Computed values

α-cristobalite SiO$_{2}$(101) with single silanols (one OH per surface Si) at 4.9 per nm², reaction O-Ru(C5H5)* + N2H4 → O-Ru(NHNH2)* + CpH (co-reactant's ligand exchange; following O-H* + RuCp2 → O-Ru(C5H5)* + CpH; the grafted Ru is bonded to one O and one OH of the surface), 1.63 nm² surface cell
functional: rev-vdW-DF2//r2SCAN+rVV10
remark: r2SCAN+rVV10 missed its lab check on barriers; a spin crossing wasn't calculated; the path ends above the lowest product, and the step's own rise may be far lower
overall barrier (largest rise from any state to a later one, desorption included): 4.04 eV

S migration toward the interior of ruthenium at its stepped (10-15) surface, S coverage 1.0 atoms/nm², from the most stable surface site to the most stable subsurface site up to 2.15 Å deep
functional: RPBE on rescaled rev-vdW-DF2 geometries
remark: not checked against measurements; the saddle leads to a state with a displaced host atom
overall barrier (without zero-point energy): 4.55 eV